First-principles data

amorphous Al2O3 with 7.2 OH per nm², reaction O-H* + MoO2Cl2 → O-MoO2Cl* + HCl at a full inhibitor layer of benzotriazole (bound by benzotriazole + OH* → C6H4N3* + H2O; 3.6 per nm²), less one molecule per cell,, 1.11 nm² cell by r2SCAN+rVV10 (remark: one patch of a glass that a learned potential made; the slab has a lower form) => Bader charge of the reacting O atom at the transition state -1.35 e, Bader charge of the reacting H atom at the transition state 0.55 e, Bader charge of the reacting Mo atom at the transition state 2.57 e, Bader charge of the reacting Cl atom at the transition state -0.66 e
methylated a-SiO2 representing SiOCH, with surface densities of 2.8 nm⁻² for Si-CH3 and 1.4 nm⁻² for OH, reaction O-H* + Ru(tmm)(CO)3 → O-Ru(CO)3(tmm·H)* (Ru(tmm)(CO)3 = tricarbonyl(trimethylenemethane)ruthenium) at a full inhibitor layer of bis(dimethylamino)dimethylsilane (bound by SiMe2(NMe2)2 + H* → SiC4H12N* + C2H7N; 0.7 per nm²), 1.45 nm² periodic slab model by r2SCAN+rVV10 (remark: one patch of a glass that a learned potential made; the slab may have a lower form) => Bader charge of the reacting O atom at the transition state -1.44 e, Bader charge of the reacting H atom at the transition state 0.49 e, Bader charge of the reacting Ru atom at the transition state 1.01 e, Bader charge of the reacting C atom at the transition state -0.19 e
amorphous HfO2 surface bearing 6.7 OH groups per nm², reaction O-H* + MoO2Cl2 → O-MoO2Cl* + HCl at a full inhibitor layer of aniline (bound by aniline + OH* → C6H6N* + H2O; 4.2 per nm²), 1.19 nm² periodic slab model by r2SCAN+rVV10 (remark: an unconfirmed saddle; one patch of a glass that a learned potential made) => Bader charge of the reacting O atom at the transition state -1.06 e, Bader charge of the reacting H atom at the transition state 0.48 e, Bader charge of the reacting Mo atom at the transition state 2.60 e, Bader charge of the reacting Cl atom at the transition state -0.52 e
a-Si3N4 with an areal density of 4.3 per nm² for NH2 and 4.3 per nm² for NH, reaction [C2H3O2]* + Ru(dmbd)(CO)3 → [C2H3O2]Ru(dmbd)(CO)2* + CO (Ru(dmbd)(CO)3 = tricarbonyl(2,3-dimethylbutadiene)ruthenium) at a full inhibitor layer of acetic acid (bound by AcOH + NH2* → C2H3O2* + NH3; 4.3 per nm²), less one molecule per cell,, 1.16 nm² periodic slab model by r2SCAN+rVV10 (remark: an unconfirmed saddle; one patch of a glass that a learned potential made; the slab has a lower form) => Bader charge of the reacting O atom at the transition state -1.24 e, Bader charge of the reacting Ru atom at the transition state 0.87 e, Bader charge of the reacting C atom at the transition state 1.12 e
W(110) with 3.5×10¹⁴ cm⁻² O adsorbed on the terrace, etch step *WO2 + *O → WO3(g) (the W is an adatom, and takes O from the terrace), in-plane supercell area: 1.13 nm2 by r2SCAN+rVV10 => Bader charge of the reacting O atom at the transition state -1.15 e